Calculated properties

Hf4WSe5Te5 (#156) | rev-vdW-DF2 | ΔHf -0.84 eV per atom
KNaTa2O6 (#38), at 5 GPa | HSE06@PBE | calculated band-gap energy 4.07 eV
Cs2Sr2AsSb (P4mm) | DFT-LDA | electron effective mass m* 0.21 m₀
NaAc2OsSe6 (#225) | GGA-PBEsol | lowest optical-branch frequency at the BZ center (negative for an imaginary mode) -87.09 cm-1
BaPt2Ge (#194) | SevenNet-l3i5 (machine-learned potential) | modulus of rigidity (Hill average) 18.96 GPa | VRH-averaged elastic modulus E 53.01 GPa | single-crystal elastic constant C11 123.4 GPa | single-crystal elastic constant C12 79.70 GPa | single-crystal elastic constant C13 62.47 GPa | single-crystal elastic constant C33 125.5 GPa
RuCoNi2Si8 (#166), at 3 GPa | vdW-DF3-opt2 | calculated band-gap energy 0.00 eV
Hg2Pb3SSe4 (R3m) | GGA-PBEsol | V/N 33.0 Å³ per atom
Bi2WO6 (#12) | HSE | calculated lowest direct band-gap energy E_dir 3.277 eV